DFT (r2SCAN) run on Au3InAl in P21/m, no. 11 finished: per-atom electron population of the occupied Au(5d) states = 9.6, occupied Au 5d band center relative to the Fermi level = -5.19 eV, per-atom electron population of the occupied In(5s) states = 1.3, occupied In 5s band center relative to the Fermi level = -5.48 eV, per-atom electron population of the occupied In(5p) states = 2.1, occupied In 5p band center relative to the Fermi level = -4.00 eV
DFT (r2SCAN) run on Bi7O5F11 in C2 finished: per-atom electron population of the occupied F(2p) states = 5.6, fluorine 2p band centre (filled states only, valence band top at zero) = -2.92 eV
r2SCAN+rVV10 run on RbPdVS4 in I4/mcm, no. 140 finished: per-atom electron population of the occupied S(3p) states = 4.5, sulfur 3p band centre (filled states only, valence band top at zero) = -2.48 eV
DFT (r2SCAN) run on NaAm3TaO6 in R-3c, no. 167 finished: per-atom electron population of the occupied Am(6d) states = 1.0, americium 6d band centre (filled states only, valence band top at zero) = -5.35 eV, per-atom electron population of the occupied Am(5f) states = 6.8, americium 5f band centre (filled states only, valence band top at zero) = -0.41 eV, per-atom electron population of the occupied Ta(5d) states = 2.5, tantalum 5d band centre (filled states only, valence band top at zero) = -6.52 eV
DFT (r2SCAN) run on KBaBiO4 in I4mm finished: per-atom electron population of the occupied Bi(6p) states = 1.1, bismuth 6p band centre (filled states only, valence band top at zero) = -3.55 eV, per-atom electron population of the occupied O(2p) states = 5.1, oxygen 2p band centre (filled states only, valence band top at zero) = -1.33 eV
r2SCAN+rVV10 run on C11H9F3N4O2 in P-1, no. 2 finished: per-atom electron population of the occupied N(2p) states = 3.1, nitrogen 2p band centre (filled states only, valence band top at zero) = -6.03 eV, per-atom electron population of the occupied F(2p) states = 5.1, fluorine 2p band centre (filled states only, valence band top at zero) = -6.56 eV
DFT (r2SCAN) run on Sr3Au4Ge4 in Immm, no. 71 finished: per-atom electron population of the occupied Au(5d) states = 9.7, occupied Au 5d band center relative to the Fermi level = -4.99 eV, per-atom electron population of the occupied Ge(4s) states = 1.6, occupied Ge 4s band center relative to the Fermi level = -8.61 eV, per-atom electron population of the occupied Ge(4p) states = 3.4, occupied Ge 4p band center relative to the Fermi level = -2.83 eV
r2SCAN+rVV10 run on Rb3Ta2NCl10 in I4/mmm finished: per-atom electron population of the occupied Rb(4p) states = 6.0, rubidium 4p band centre (filled states only, valence band top at zero) = -8.57 eV, per-atom electron population of the occupied Ta(5d) states = 2.7, tantalum 5d band centre (filled states only, valence band top at zero) = -2.90 eV, per-atom electron population of the occupied N(2p) states = 3.9, nitrogen 2p band centre (filled states only, valence band top at zero) = -1.73 eV
DFT (r2SCAN) run on Ca2Pt6Si3 in P-62m, no. 189 finished: per-atom electron population of the occupied Pt(5d) states = 9.1, occupied Pt 5d band center relative to the Fermi level = -3.61 eV, per-atom electron population of the occupied Si(3p) states = 2.9, occupied Si 3p band center relative to the Fermi level = -4.24 eV
r2SCAN+U run on KFeIrO6 in C2 finished: per-atom electron population of the occupied K(3p) states = 6.0, potassium 3p band centre (filled states only, valence band top at zero) = -11.38 eV, per-atom electron population of the occupied Fe(3d) states = 5.6, iron 3d band centre (filled states only, valence band top at zero) = -5.56 eV, per-atom electron population of the occupied Ir(5d) states = 5.8, iridium 5d band centre (filled states only, valence band top at zero) = -5.66 eV
DFT (r2SCAN) run on CuAuSi in Fmmm, no. 69 finished: per-atom electron population of the occupied Cu(3d) states = 9.7, occupied Cu 3d band center relative to the Fermi level = -3.84 eV, per-atom electron population of the occupied Au(5d) states = 9.6, occupied Au 5d band center relative to the Fermi level = -5.32 eV, per-atom electron population of the occupied Si(3p) states = 3.2, occupied Si 3p band center relative to the Fermi level = -4.58 eV
DFT (r2SCAN) run on LuNi5 in P6/mmm finished: per-atom electron population of the occupied Lu(5d) states = 2.3, occupied Lu 5d band center relative to the Fermi level = -2.97 eV, per-atom electron population of the occupied Lu(4f) states = 14, occupied Lu 4f band center relative to the Fermi level = -4.51 eV, per-atom electron population of the occupied Ni(3d) states = 8.8, occupied Ni 3d band center relative to the Fermi level = -2.03 eV
DFT (r2SCAN) run on Hf3S in Cmcm, no. 63 finished: per-atom electron population of the occupied Hf(5d) states = 3.1, occupied Hf 5d band center relative to the Fermi level = -2.24 eV, per-atom electron population of the occupied S(3p) states = 4.4, occupied S 3p band center relative to the Fermi level = -6.46 eV
DFT (r2SCAN) run on Mo2Ga2C in P63/mmc, no. 194 finished: per-atom electron population of the occupied Mo(4d) states = 5.2, occupied Mo 4d band center relative to the Fermi level = -3.34 eV, per-atom electron population of the occupied Ga(4s) states = 1.1, occupied Ga 4s band center relative to the Fermi level = -6.25 eV, per-atom electron population of the occupied Ga(4p) states = 2.0, occupied Ga 4p band center relative to the Fermi level = -3.36 eV
r2SCAN+rVV10 run on Y6Bi2TeSe3 in C2/m, no. 12 finished: per-atom electron population of the occupied Y(4d) states = 2.1, per-atom electron population of the occupied Bi(6s) states = 1.6, occupied Bi 6s band center relative to the Fermi level = -11.42 eV, per-atom electron population of the occupied Bi(6p) states = 3.9, occupied Bi 6p band center relative to the Fermi level = -2.79 eV, per-atom electron population of the occupied Te(5s) states = 1.6
DFT (r2SCAN) run on Hf6C5O in C2/m, no. 12 finished: per-atom electron population of the occupied Hf(5d) states = 2.6, occupied Hf 5d band center relative to the Fermi level = -4.25 eV, per-atom electron population of the occupied C(2p) states = 3.4, occupied C 2p band center relative to the Fermi level = -3.56 eV, per-atom electron population of the occupied O(2p) states = 4.9, occupied O 2p band center relative to the Fermi level = -6.70 eV
DFT (r2SCAN) run on Co5Ga4Ge in P4/mmm, no. 123 finished: per-atom electron population of the occupied Ge(4s) states = 1.3, occupied Ge 4s band center relative to the Fermi level = -9.96 eV, per-atom electron population of the occupied Ge(4p) states = 2.9, occupied Ge 4p band center relative to the Fermi level = -5.17 eV
r2SCAN+rVV10 run on C17H11BCl2F2N2O2 in P-1, no. 2 finished: per-atom electron population of the occupied C(2p) states = 2.7, carbon 2p band centre (filled states only, valence band top at zero) = -5.23 eV, per-atom electron population of the occupied H(1s) states = 0.7, hydrogen 1s band centre (filled states only, valence band top at zero) = -6.21 eV, per-atom electron population of the occupied B(2p) states = 1.1, boron 2p band centre (filled states only, valence band top at zero) = -7.01 eV
r2SCAN+rVV10 run on Th2AsI2 in P-3m1 finished: per-atom electron population of the occupied Th(6d) states = 2.8, per-atom electron population of the occupied Th(5f) states = 0.5, occupied Th 5f band center relative to the Fermi level = -2.15 eV, per-atom electron population of the occupied As(4s) states = 1.3, occupied As 4s band center relative to the Fermi level = -11.31 eV, per-atom electron population of the occupied As(4p) states = 3.4
DFT (r2SCAN) run on RhPt12In3 in P4/mmm, no. 123 finished: per-atom electron population of the occupied Rh(4d) states = 8.1, occupied Rh 4d band center relative to the Fermi level = -2.78 eV, per-atom electron population of the occupied Pt(5d) states = 9.0, occupied Pt 5d band center relative to the Fermi level = -3.28 eV, per-atom electron population of the occupied In(5s) states = 1.1, occupied In 5s band center relative to the Fermi level = -6.70 eV
DFT (r2SCAN) run on YNiZn3 in P21/m, no. 11 finished: per-atom electron population of the occupied Y(4d) states = 2.6, occupied Y 4d band center relative to the Fermi level = -2.09 eV, per-atom electron population of the occupied Ni(3d) states = 9.0, occupied Ni 3d band center relative to the Fermi level = -1.79 eV, per-atom electron population of the occupied Zn(3d) states = 10, occupied Zn 3d band center relative to the Fermi level = -7.32 eV
r2SCAN+rVV10 run on C17H13BrN4O2S in P-1, no. 2 finished: per-atom electron population of the occupied C(2p) states = 2.7, carbon 2p band centre (filled states only, valence band top at zero) = -5.08 eV, per-atom electron population of the occupied H(1s) states = 0.7, hydrogen 1s band centre (filled states only, valence band top at zero) = -6.17 eV, per-atom electron population of the occupied O(2p) states = 4.7, oxygen 2p band centre (filled states only, valence band top at zero) = -3.56 eV
DFT (r2SCAN) run on FePt3 in I4/mmm, no. 139 finished: per-atom electron population of the occupied Fe(3d) states = 6.4, occupied Fe 3d band center relative to the Fermi level = -3.87 eV, per-atom electron population of the occupied Pt(5d) states = 9.0, occupied Pt 5d band center relative to the Fermi level = -3.53 eV
DFT (r2SCAN) run on MgPtGe in Pnma, no. 62 finished: per-atom electron population of the occupied Pt(5d) states = 9.2, occupied Pt 5d band center relative to the Fermi level = -4.06 eV, per-atom electron population of the occupied Ge(4s) states = 1.6, occupied Ge 4s band center relative to the Fermi level = -9.24 eV, per-atom electron population of the occupied Ge(4p) states = 3.2, occupied Ge 4p band center relative to the Fermi level = -4.09 eV
DFT (r2SCAN) run on CsSbF4 in Pbam finished: per-atom electron population of the occupied Cs(5p) states = 6.0, cesium 5p band centre (filled states only, valence band top at zero) = -5.86 eV, per-atom electron population of the occupied Sb(5s) states = 1.6, antimony 5s band centre (filled states only, valence band top at zero) = -5.07 eV, per-atom electron population of the occupied Sb(5p) states = 1.2, antimony 5p band centre (filled states only, valence band top at zero) = -3.56 eV
DFT (r2SCAN) run on La2Fe2Co15 in R-3m, no. 166 finished: per-atom electron population of the occupied Co(3d) states = 7.7, occupied Co 3d band center relative to the Fermi level = -2.81 eV
DFT (r2SCAN) run on La3SbO7 in Cmcm, no. 63 finished: per-atom electron population of the occupied Sb(5p) states = 1.1, antimony 5p band centre (filled states only, valence band top at zero) = -4.06 eV, per-atom electron population of the occupied O(2p) states = 4.9, oxygen 2p band centre (filled states only, valence band top at zero) = -1.63 eV
DFT (r2SCAN) run on CaPt2In7 in I4/mmm, no. 139 finished: per-atom electron population of the occupied Pt(5d) states = 9.1, occupied Pt 5d band center relative to the Fermi level = -3.39 eV, per-atom electron population of the occupied In(5s) states = 1.2, occupied In 5s band center relative to the Fermi level = -5.31 eV, per-atom electron population of the occupied In(5p) states = 2.0, occupied In 5p band center relative to the Fermi level = -3.11 eV
DFT (r2SCAN) run on TlSmMo2O8 in Pbcn, no. 60 finished: per-atom electron population of the occupied Tl(6s) states = 1.9, thallium 6s band centre (filled states only, valence band top at zero) = -1.95 eV, per-atom electron population of the occupied Tl(6p) states = 0.4, thallium 6p band centre (filled states only, valence band top at zero) = -2.78 eV, per-atom electron population of the occupied Sm(5d) states = 1.1, samarium 5d band centre (filled states only, valence band top at zero) = -3.17 eV
r2SCAN+rVV10 run on Na3LaAc2S6 in C2/m, no. 12 finished: per-atom electron population of the occupied La(5d) states = 1.7, per-atom electron population of the occupied La(4f) states = 0.2, lanthanum 4f band centre (filled states only, valence band top at zero) = -0.62 eV, per-atom electron population of the occupied Ac(6d) states = 1.8, per-atom electron population of the occupied Ac(5f) states = 0.5, actinium 5f band centre (filled states only, valence band top at zero) = -1.79 eV
DFT (r2SCAN) run on lisiguangite (BiCuPtS3) finished: per-atom electron population of the occupied Bi(6s) states = 1.9, bismuth 6s band centre (filled states only, valence band top at zero) = -10.81 eV, per-atom electron population of the occupied Bi(6p) states = 2.3, per-atom electron population of the occupied Cu(3d) states = 9.7, copper 3d band centre (filled states only, valence band top at zero) = -2.04 eV, per-atom electron population of the occupied Pt(5d) states = 8.6
r2SCAN+rVV10 run on KCeHg2Br8 in P-1 finished: per-atom electron population of the occupied K(3p) states = 6.0, potassium 3p band centre (filled states only, valence band top at zero) = -13.66 eV, per-atom electron population of the occupied Ce(5d) states = 1.6, per-atom electron population of the occupied Ce(4f) states = 1.2, cerium 4f band centre (filled states only, valence band top at zero) = -0.31 eV, per-atom electron population of the occupied Hg(5d) states = 9.9